{"formula": "CoO2", "case": "Ni substituting for Co in a sheet, 1 in 12", "xc": "r2SCAN+rVV10", "near-Fermi-level density of states (DOS, window half-width ≈ 0.4 eV) [states/eV per atom]": 0.582, "degree of spin polarisation around EF [%]": -93.00, "net spin magnetisation per cell [μ_B]": 11, "highest spin moment of any atom [μ_B]": 0.739}
{"formula": "HfZr₃Sn₂N₂", "sg": "P3m1, no. 156", "xc": "optB88-vdW", "remark": "doubtful", "near-Fermi-level density of states (DOS, window half-width ≈ 0.4 eV) [states/eV per atom]": 0.489}